{"compound": "AlAs (110) (F-43m)/CaSnO3 (001) (Pnma) heterojunction", "method": "r²SCAN+rVV10 with HSE06 band edges", "valence band offset Ev(film) − Ev(substrate) [eV]": 2.95, "conduction band offset Ec(film) − Ec(substrate) [eV]": 0.726}
{"compound": "orthorhombic PbGe15O32", "space_group": "Cmmm", "method": "r2SCAN", "net spin moment [μ_B/atom]": 0.00}
{"compound": "monolayer MoS2 on VSe2", "method": "r²SCAN+rVV10", "rigid work of separation [J/m2]": 0.298, "interfacial spacing [Å]": 3.40, "contact work function [eV]": 5.23, "vacuum-level shift ΔE_vac upon sheet adsorption [eV]": -0.0181}
{"compound": "BaAgSb (0001) (P63/mmc)/AlPO4 (0001) (P3121) interface", "method": "r²SCAN+rVV10", "shortest interatomic distance across the interface [Å]": 2.61}
{"compound": "NaF (100) (Fm-3m)/CaPtO3 (011) (Cmcm) interface", "method": "r²SCAN+rVV10", "ideal work of separation [J/m2]": 1.00, "shortest interatomic distance across the interface [Å]": 2.14, "interface dipole [eV]": -2.31}
{"compound": "IrO2 (110) (P42/mnm)/ZnSb2O6 (100) (P42/mnm), fit 3", "method": "r²SCAN+rVV10 with HSE06 band edges", "remark": "this method failed a lab check: a barrier's change between two metals on one substrate", "n-SBH [eV]": 0.283, "p-SBH [eV]": 2.53}
{"compound": "β-Al0.25In0.25Ga1.5O3/β-Al1.5In0.25Ga0.25O3 on β-Al0.5Ga1.5O3(010)", "method": "a dielectric-dependent hybrid + SOC", "conduction band offset Ec(second layer) − Ec(first layer) [eV]": 1.00, "calculated band gap Eg of the first layer [eV]": 5.06, "calculated band gap Eg of the second layer [eV]": 6.30}
{"compound": "Hf5NiSb3", "space_group": "P63/mcm", "system": "partner: MgO(001), face: (0 0 1)", "method": "r²SCAN+rVV10", "adhesion energy per unit area on MgO(001) at the r²SCAN+rVV10 level [J/m2]": 0.99}